the reaction NH2* + O* → NH* + OH* on Al/Ir-terminated IrAl(110); optB88-vdW//rev-vdW-DF2 (remark: the same calculation in rev-vdW-DF2 missed its lab check); E$_{a}$ relative to separately adsorbed reactants 1.07 eV
surface reaction Rh(CH$_{3}$)(PF$_{3}$)$_{2}$* + H* ⟶ Rh(PF$_{3}$)$_{2}$* + CH$_{4}$* on the Al/Rh-terminated RhAl(110) slab; rev-vdW-DF2 (remark: this method missed its lab check); E$_{a}$ relative to separately adsorbed reactants 0.46 eV
CHCCHCCH* + O* → CHCCHCC* + OH* step on the (0001) surface of Ru; RPBE//rev-vdW-DF2; E$_{a}$ relative to separately adsorbed reactants 1.82 eV
reaction of adsorbed cyclo[C(CH$_{2}$CH$_{3}$)CHCH(O)CHCHCH] with adsorbed O to adsorbed cyclo[C(CHCH$_{3}$)CHCH(O)CHCHCH] and OH on Mo(111); RPBE//rev-vdW-DF2; E$_{a}$ relative to separately adsorbed reactants 0.58 eV
surface step IrCl₃* + Zn* → IrCl₂* + ZnCl* on the (111) face of iridium; rev-vdW-DF2 (remark: this method missed its lab check; the saddle is only one stage's, and another may be higher; DFT didn't follow the whole path); E$_{a}$ relative to separately adsorbed reactants 0.08 eV
the reaction Ta(CH3O)2* + H* → Ta(CH3O)* + CH3OH* on Al-terminated Al3Ta(110); optB88-vdW//rev-vdW-DF2 (remark: the same calculation in rev-vdW-DF2 missed its lab check; the saddle is only one stage's, and another may be higher; DFT didn't follow the whole path); E$_{a}$ relative to separately adsorbed reactants 1.53 eV
reaction Rh(hfac)* + O* → Rh(CF3C(O)CC(CF3)O)* + OH* on Rh(211), hfac: hexafluoroacetylacetonate; r²SCAN+rVV10//rev-vdW-DF2 (remark: the same calculation in rev-vdW-DF2 missed its lab check; the slab's lower magnetic state isn't used); E$_{a}$ relative to separately adsorbed reactants 2.08 eV
surface reaction HI* + O* → OH* + I* on the W(110) surface; rev-vdW-DF2 (remark: this method missed its lab check); E$_{a}$ relative to separately adsorbed reactants 0.18 eV
the reaction Ti(N(CH3)2)2Cl2* + H* → Ti(N(CH3)2)Cl2* + HN(CH3)2* on Al-terminated Al3Ti(110); RPBE//rev-vdW-DF2; E$_{a}$ relative to separately adsorbed reactants 1.07 eV
reaction Ta((CH3)3CNH)(NH)* + H* → Ta(NH)* + (CH3)3CNH2* on N-terminated ε-TaN(10-11); r²SCAN+rVV10//rev-vdW-DF2 (remark: the same calculation in rev-vdW-DF2 missed its lab check; the saddle is only one stage's, and another may be higher; DFT didn't follow the whole path); E$_{a}$ relative to separately adsorbed reactants 3.00 eV
surface reaction Hf(NH)Cl$_{4}$* + H* ⟶ Hf(NH)Cl$_{3}$* + HCl* on the Hf/N-terminated HfN(100) slab; rev-vdW-DF2 (remark: this method missed its lab check; the program warned about an electronic state; only an estimate, as no saddle converged; a reactant or product has no intact minimum); E$_{a}$ relative to separately adsorbed reactants 2.68 eV
CHCHCCHC* + O* → CCHCCHC* + OH* step on the (111) surface of Ni; optB88-vdW//rev-vdW-DF2 (remark: the same calculation in rev-vdW-DF2 missed its lab check); E$_{a}$ relative to separately adsorbed reactants 1.61 eV
the reaction Al(CH3)2* + CuCl* → Al(CH3)2Cl* + Cu* on Al-terminated θ-CuAl2(001); RPBE//rev-vdW-DF2 (remark: the saddle is only one stage's, and another may be higher; a lower minimum lies just before the saddle; DFT didn't follow the whole path; the top lies below the separated reactants or products); E$_{a}$ relative to separately adsorbed reactants -0.05 eV